Calculations on H_i-Si_Al in α-Al2O3 (net magnetization 0 μB (q = 0), 1 μB (q = -1)) with HISS (remark: such barriers missed their lab check, and real ones can be far lower) yield a Marcus capture barrier (electron capture at charge 0) of 0.01 eV.
Calculations on an ordered monolayer of the carboxylic acid C7H6O2 (R-COOH → RCOO* + ½ H2, R = phenyl) on bare Rh(111) (3.22 molecules per nm², 1 per cell) with rev-vdW-DF2 yield a mean number of bonds to the surface of 2 per molecule and a mean bond length from the molecule's O to the surface's Rh of 2.07 Å.
With LAK on r2SCAN geometries, we obtain for hexagonal InN (P63mc) with Ge substituting for 6.25% of the In atoms (2.0×10²¹ cm⁻³) (periodically repeated neutral dopants, lattice constants fixed at the undoped r2SCAN values, no SOC) (remark: not checked against measurements) a Fermi level above the conduction band edge (undoped host with as many electrons in rigid bands) of 2.016 eV and a density of states at the Fermi level (undoped host with as many electrons in rigid bands) of 2.9e+21 per eV per cm³.
With RPBE on r2SCAN geometries, we obtain for Be on Ru's site in amorphous Ru50Ta50 (mean over sites) (remark: not checked against measurements; a learned potential made the glass; only 2 sites gave a value; sites were chosen for an easy hop of the host's atom) a binding energy to a neighbouring Ru vacancy (positive if they attract) of -0.47 eV and a barrier to hop into a neighbouring Ru vacancy of 0.58 eV.
Calculations on interstitial Br in TiAl3 in I4/mmm (most stable site, Br takes a site of Al and pushes that atom out, Br next to 6 Al and 3 Ti, host Al displaced off the lattice sites, Br taken from Br2 gas) with r2SCAN+rVV10 on rescaled r2SCAN geometries (remark: not checked against measurements) yield a solution energy (without zero-point energy) of 4.50 eV and a solution energy (with zero-point energy from r2SCAN) of 4.51 eV.
Calculations on the Cd_Mg defect in Mg1 O1 (charge +1, spin 1/2, about D2h symmetry, nucleus: O with 5 Mg at 2.12 to 2.16 Å and 1 Cd at 2.14 Å, with the most spin, mean of 2 alike) with r2SCAN on HSE06 geometries yield a quadrupole coupling eQVzz/h of ¹⁷O of -5.05 MHz and a net spin on the atom (in its Voronoi cell) of 0.195 electrons.
With r2SCAN meta-GGA, we obtain for the 11 non-hydroxyl O atoms (those within 4 Å of the defect) at interstitial H (charge -1; as a hydroxyl; nearest metals Ga at 2.4 Å, In at 2.4 Å, Ga at 2.5 Å, Zn at 2.6 Å and Ga at 2.7 Å) in amorphous In-Ga-Zn oxide (In:Ga:Zn = 1:4:1) (remark: not checked against measurements; a learned potential made the glass; metals trap two of the electrons, and in HSE06 such forms are almost never as stable as charge +1; without the cell's charged background, about 0.2 eV higher per unit of positive charge) a mean initial-state O 1s binding-energy shift (relative to the same atoms without the defect) of -0.25 eV.
With r2SCAN meta-GGA, we obtain for a Zn atom (bonded to 4 O; 2.69 Å from the defect) at interstitial H (charge -1; as a hydroxyl; nearest metals Zn at 2.4 Å, In at 2.5 Å, Zn at 2.7 Å, In at 2.9 Å and In at 3.0 Å) in amorphous In-Ga-Zn oxide (In:Ga:Zn = 2:1:2) (remark: such values missed their lab check; a learned potential made the glass; it may ionize in a larger cell; metals trap two of the electrons, and in HSE06 such forms are almost never as stable as charge +1) a quadrupole coupling C_Q of ⁶⁷Zn of -19.9 MHz and a field-gradient asymmetry η of 0.34.
With r2SCAN on HSE06 geometries, we obtain for H_i-Si_Hf in Hf1 O4 Si1 in I41/amd, tetragonal (charge +2, spin 1/2, about C1 symmetry, nucleus: Si with 5 O at 1.68 to 1.92 Å and 1 Si at 2.51 Å, part of the defect, 3.18 Å from the atom with the most spin) (remark: the isotropic part lacks core polarization) an isotropic ²⁹Si hyperfine coupling a of 1.20 MHz and an axial ²⁹Si hyperfine coupling b (A∥ = a + 2b) of -0.32 MHz.
With r2SCAN ΔSCF, we obtain for O_N-Hf_Si in β-Si3N4 (charge -3, on the N site with 3 Si at 1.73 to 1.74 Å, atom: Si with 1 O at 1.65 Å and 3 N at 1.75 Å, 1.6 Å from the defect) (remark: such values missed their lab check; the frozen core may make Si's shifts 10 to 20% too large) a core-level Si 2p binding-energy shift (relative to the perfect crystal) of -1.72 eV, an initial-state part of the Si 2p shift (relative to the perfect crystal) of -1.65 eV and a final-state (screening) part of the Si 2p shift (relative to the perfect crystal) of -0.07 eV.
Calculations on the reaction MoO(OH)Cl2* → MoO2Cl2* + H* on Mo/Si-terminated tetragonal MoSi2(110) with harmonic transition-state theory on r2SCAN+rVV10//rev-vdW-DF2 (remark: the same calculation in rev-vdW-DF2 missed its lab check on barriers) yield a log10 of the forward rate constant in s⁻¹ (200 °C) of 3.9, a log10 of the forward rate constant in s⁻¹ (300 °C) of 5.5, a log10 of the forward rate constant in s⁻¹ (400 °C) of 6.6 and a log10 of the backward rate constant in s⁻¹ (300 °C, per site at unit coverages) of 4.8.
With r2SCAN meta-GGA, we obtain for an O atom (bonded to 1 In, 1 Ga and 2 Zn; 3.24 Å from the defect) at an O vacancy (charge +2; the missing O was bonded to 2 In and 1 Ga; nearest metals Ga at 2.3 Å, In at 2.5 Å, Zn at 2.6 Å, In at 2.9 Å and Zn at 3.2 Å) in a-InGaZnO4 cooled at a rate of 3 × 10¹² K/s (remark: such values missed their lab check; a learned potential made the glass; includes a lasting rearrangement of the glass) a quadrupole coupling C_Q of ¹⁷O of -2.82 MHz and a field-gradient asymmetry η of 0.40.
With PBE0-D3(BJ)//ωB97X-D3(BJ), we obtain for the gas-phase protolysis Ir(hfac)(CO)2 + HCOOH → Ir(HCOO)(CO)2 + Hhfac (Hhfac: hexafluoroacetylacetone (enol), hfac: hexafluoroacetylacetonate) (remark: the same calculation in ωB97M-V missed its lab check on transition metals' reaction enthalpies) a reaction enthalpy at 298 K of 54.1 kJ/mol.
Calculations on one impact of a neutral 25 eV Br atom on Si(100)-(2×1):Br with one Br per dimer Si atom (at normal incidence onto a 0 K slab, aimed 0.1 Å from the highest Si, flight line 0.77 Å from Br (height 2.1 Å above the top) and 0.10 Å from Si (at the top)) with r2SCAN molecular dynamics (remark: one trajectory, not a mean) yield a greatest depth of the Br (below the host's highest atom, negative above it) of -1.05 Å, a closest approach of the projectile to any Br atom of 1.67 Å, a closest approach of the projectile to any Si atom of 1.99 Å, a greatest recoil energy of any of the slab's Si atoms of 1.49 eV and a greatest recoil energy of any of the slab's Br atoms of 15.98 eV.
Calculations on the reactant complex of the gas-phase reaction WCl5 + Si(OSiH3)3 → WCl4 + SiCl(OSiH3)3 (triplet; second reactant: a molecular model of an E′ centre, which is a threefold Si with an unpaired electron; surface modeled: silica) with ωB97X-D3(BJ) yield a W-Cl distance (bond that the reaction breaks) of 2.33 Å, a W-Cl Mayer bond order (bond that the reaction breaks) of 0.98, a Si-Cl distance (bond that the reaction forms) of 3.36 Å and a Si-Cl Mayer bond order (bond that the reaction forms) of 0.04.
Calculations on a Zn atom (bonded to 4 O at 1.98 to 2.09 Å) in amorphous In-Ga-Zn oxide (In:Ga:Zn = 2:1:3) (defect-free, quenched sample 7) with LAK on r2SCAN geometries (remark: such values missed their lab check; a learned potential made the glass) yield a quadrupole coupling C_Q of ⁶⁷Zn of -18.0 MHz.
Calculations on a free-standing (011) film of 8 cation layers cut from polar orthorhombic (Pca21) HfO2 (polar axis c, bare) with HSE06 on r2SCAN+rVV10 geometries (remark: not checked against measurements; it may have no barrier to the lower form; only metastable; the k-mesh can miss a band edge) yield an electron affinity (from the bulk band edge, polarization's positive face) of -0.22 eV and an electron affinity (from the bulk band edge, polarization's negative face) of 1.97 eV.
Calculations on the etch step *TaO + *Cl → TaOCl(g) (the Ta is an adatom, and takes Cl from the terrace) on Ta(110) with a terrace Cl density of 4.9 per nm² (simulation cell with a 1.23 nm² cross-section parallel to the surface) with RPBE//r2SCAN+rVV10 (remark: not checked against measurements; a higher saddle may lie on the way; its electronic state is in doubt; other bonds change too; the open-shell product is less sure) yield an overall barrier (largest rise from any state to a later one, desorption included) of 4.06 eV.
With HSE06 hybrid DFT, we obtain for V_Zn-V_O in O1 Zn1 (net magnetization 1 μB (q = +1), 0 μB (q = 0)) (remark: such barriers missed their lab check, and real ones can be far lower) a classical capture barrier from the configuration-coordinate curves (electron capture at charge +1) of 0.34 eV, a Marcus capture barrier (electron capture at charge +1) of 0.69 eV, a classical capture barrier from the configuration-coordinate curves (hole capture at charge 0) of 0.01 eV and a Marcus capture barrier (hole capture at charge 0) of 0.02 eV.
Calculations on a C atom (in C8H20N2Ti; bonded to 2 H, N and C; one of 4 alike) of the adsorbed product of the step O-H* + O-Ti(NEt2)3* → (O)2Ti(NEt2)2* + HNEt2 (earlier: Ti(NEt2)4 binds at O-H and loses NEt2 as HNEt2) on hydroxylated anatase TiO2(001), with 4.7 terminal OH per nm² (coverage 0.78 per nm²) with PBEsol ΔSCF on r2SCAN+rVV10 geometries (remark: not checked against measurements; the real surface's full reconstruction is left out; the product may have lower forms) yield a core-level C 1s binding-energy shift (relative to C bonded to 2 H, N and C in gaseous Ti(NEt2)4) of 0.32 eV.
With rev-vdW-DF2//r2SCAN+rVV10, we obtain for initially clean monoclinic WO3(001) with 1.8 HCl per nm² adsorbed (simulation cell with a 1.08 nm² cross-section parallel to the surface) a shift of the vacuum level from the unmodified surface (against the potential deep in the slab) of 0.01 eV.
Calculations on an O atom (bonded to 1 In and 3 Zn at 1.96 to 2.06 Å) in In-Zn-O in the amorphous phase (In:Zn at. ratio 1:2) (non-defective cell, melt-quench realization 4) with r2SCAN with semicore states (remark: such values missed their lab check; a learned potential made the glass; the sign means little, as η is near 1) yield a quadrupole coupling C_Q of ¹⁷O of -2.20 MHz.
Calculations on a Ga atom (bonded to 5 O at 1.82 to 2.28 Å) in amorphous Ga2O3 (defect-free, quenched sample 6) with r2SCAN with semicore states (remark: such values missed their lab check; a learned potential made the glass) yield a quadrupole coupling C_Q of ⁷¹Ga of 20.8 MHz.
Calculations on the aqueous cleavage of the Si-O bond of SiF3-OSiH3 (a cluster model of SiO2) by OH⁻ (no further explicit waters, etchant at 1 mol/L, associative path) with ωB97M-V/SMD//B3LYP-D4 (remark: this method missed its lab check; with so few waters the barrier may be far off) yield a Gibbs energy barrier at 25 °C (largest rise from the reactants or any minimum reached first) of 92.7 kJ/mol and a log10 of the Eyring rate per bond in s⁻¹ (25 °C, 1 mol/L of etchant) of -3.5.
With r2SCAN+rVV10, we obtain for a 5-atom tin cluster supported on monolayer PtSe2 in the 1T phase (lowest-energy structure lying parallel to the surface) a shortest Sn-Sn distance within the cluster of 2.92 Å, a shortest distance to a surface Se atom of 2.68 Å, a net Bader charge on the cluster of 0.99 e, a net Hirshfeld spin moment on the cluster of 0.0 μB and an adhesion energy against the free cluster frozen in this shape (positive if bound) of 2.45 eV.
With RPBE ΔSCF on r2SCAN+rVV10 geometries, we obtain for an N atom (bonded to O and Co) of intact adsorbed Co(CO)3(NO) on bare Ir(111) (coverage 0.98 per nm²) (remark: not checked against measurements; at best metastable, as a reacted form is lower) a core-level N 1s binding-energy shift (relative to N bonded to O and Co in gaseous Co(CO)3(NO), after adding the adsorbate-free surface's work function) of -2.60 eV.
Calculations on an O atom (bonded to 1 In, 1 Ga and 2 Zn at 1.98 to 2.16 Å) in amorphous phase of In-Ga-Zn-O with 5:1:3 cation stoichiometry (non-defective cell, melt-quench realization 5) with r2SCAN with semicore states (remark: such values missed their lab check; a learned potential made the glass) yield a quadrupole coupling C_Q of ¹⁷O of 2.26 MHz.
With optB88-vdW//rev-vdW-DF2, we obtain for the reaction SiH3N(CH3)2* → N(CH3)2* + SiH3* on Ni/Si-terminated NiSi(111) precovered with 6.9 Cl per nm² (1.16 nm² cell) (remark: the same calculation in rev-vdW-DF2 missed its lab check on clean surfaces' barriers; the layer rearranges into a higher form than its reference, and a lower one may exist; only an estimate, as no saddle converged) an activation barrier from the adsorbed reactant of 1.51 eV and an energy of the transition state relative to the gas-phase reactant of 0.70 eV.
With r2SCAN meta-GGA, we obtain for Al on Y's site next to Hf on Y's site in cubic Y2O3 in Ia-3 (charge -1, C1 symmetry) a mean distance from Al to 2 O neighbours (for the defect's Al) of 1.775 Å and a net spin moment of 0 μB.
With r2SCAN+rVV10//rev-vdW-DF2, we obtain for the surface step MoF5* + H* → MoF4* + HF* on the Si-terminated Mo3Si(110) surface carrying 14.8 preadsorbed H per nm² (1.35 nm² of surface per periodic cell) (remark: the same calculation in rev-vdW-DF2 missed its lab check on clean surfaces' barriers; the layer rearranges into a higher form than its reference, and a lower one may exist; it may split as it lands; only an estimate, as no saddle converged) an activation barrier from the separately adsorbed reactants of 2.12 eV.
Calculations on gaseous H2SO4 (name: sulfuric acid) with G0W0@ωB97X-D3(BJ)//ωB97X-D3(BJ) yield a binding energy of occupied level 1 (counted from the highest, with levels of like energy grouped) of 12.6 eV, a binding energy of occupied level 2 (counted from the highest, with levels of like energy grouped) of 13.0 eV, a binding energy of occupied level 3 (counted from the highest, with levels of like energy grouped) of 14.3 eV, a binding energy of occupied level 4 (counted from the highest, with levels of like energy grouped) of 15.3 eV, a binding energy of occupied level 5 (counted from the highest, with levels of like energy grouped) of 15.9 eV and a binding energy of occupied level 6 (counted from the highest, with levels of like energy grouped) of 17.3 eV.
With HSE06 ΔSCF on r2SCAN+rVV10 geometries, we obtain for a V atom (in ClOV; bonded to O and Cl, and to 2 O of the surface) of the adsorbed product of the step O-H* + O-VOCl2* → (O)2VOCl* + HCl (earlier: VOCl3 binds at O-H and loses Cl as HCl) on amorphous SiO2 with 4.1 OH groups/nm² (θ = 0.69 nm⁻²) (remark: its lab check passed, but had no case like this; one small patch, and a learned potential made the glass; the surface is metastable, as it has a lower form; its calibration, in a metal, may not carry over; the product may have lower forms; less sure, as electrons probably drifted into a level that the hole pulls down; less sure for a transition metal in a compound) a core-level V 2p3/2 binding energy (from the vacuum level of the adsorbate-free surface, calibrated to one measured line) of 524.15 eV.